At the level of a mean-field microkinetic model on rev-vdW-DF2 (worse than guessing on published processes), thermal ALD of NiSi on Ni/Si-terminated NiSi(111) from Ni(dmap)2, then SiH4, then H2 (doses: 10 Pa for 2 s then 100 Pa for 10 s then 100 Pa for 10 s, with 5 s purges, dmap: 1-dimethylamino-2-propoxide) (remark: this model missed its lab check; the precursor already loosens a ligand as it lands; the model has no sink for the precursor's carbon, so any that stays limits growth; saturation is unsure, as dense layers rebuild the surface; self-limited growth, off the film's composition, with solid C favoured) shows a net Ni deposition per ALD cycle at 200 °C of 0.52 atoms/nm² and a net Si deposition per ALD cycle at 200 °C of 0.36 atoms/nm².